With HSE06+SOC, we obtain for electrons in Cs2LiNbS4 (space group P-1) a Seebeck coefficient at 600 K (doping 1e+18 per cm³) of -707 μV/K, a Seebeck coefficient at 600 K (doping 1e+19 per cm³) of -509 μV/K, a Seebeck coefficient at 600 K (doping 1e+20 per cm³) of -314 μV/K and a Seebeck coefficient at 600 K (doping 1e+21 per cm³) of -134 μV/K.
Calculations on holes in SrPdF6 (space group R-3) with HSE06+SOC (remark: The holes are so heavy that they may hop rather than move in bands, which the calculation assumes) yield a Seebeck coefficient at 600 K (doping 1e+18 per cm³) of 853 μV/K, a Seebeck coefficient at 600 K (doping 1e+19 per cm³) of 655 μV/K, a Seebeck coefficient at 600 K (doping 1e+20 per cm³) of 456 μV/K and a Seebeck coefficient at 600 K (doping 1e+21 per cm³) of 257 μV/K.
Calculations on holes in cubic K3AlF6 with HSE06+SOC (remark: The holes are so heavy that they may hop rather than move in bands, which the calculation assumes) yield a Seebeck coefficient at 600 K (doping 1e+18 per cm³) of 892 μV/K, a Seebeck coefficient at 600 K (doping 1e+19 per cm³) of 694 μV/K, a Seebeck coefficient at 600 K (doping 1e+20 per cm³) of 496 μV/K and a Seebeck coefficient at 600 K (doping 1e+21 per cm³) of 296 μV/K.
With r²SCAN+SOC, we obtain for holes in MgS (space group R3m) a Seebeck coefficient at 600 K (doping 1e+18 per cm³) of 723 μV/K, a Seebeck coefficient at 600 K (doping 1e+19 per cm³) of 526 μV/K, a Seebeck coefficient at 600 K (doping 1e+20 per cm³) of 334 μV/K and a Seebeck coefficient at 600 K (doping 1e+21 per cm³) of 181 μV/K.